Calculated properties

r2SCAN+rVV10 predicts that monoclinic Fe$_2$HfCl$_{10}$ (space group #12) has a calculated energy band gap of 0.9 eV. r2SCAN+rVV10 gives perovskite rubidium copper trifluoride (space group #140) a formation energy of -2.4 eV per atom. DFT-r2SCAN gives tetragonal Mn$_4$RuPd$_3$ (space group #139) a maximum local magnetic moment of 3.99 μ_B, a volume magnetization μ$_{0M}$ of 0.00 T, a Fermi-level spin polarization magnitude of 0.0 % and a ferromagnetic stabilization energy relative to the lowest competing magnetic order of -48 meV per magnetic atom. DFT-HSE06 predicts that monoclinic Sr$_2$NbN$_3$ (space group #15) has a calculated energy band gap of 3.4 eV.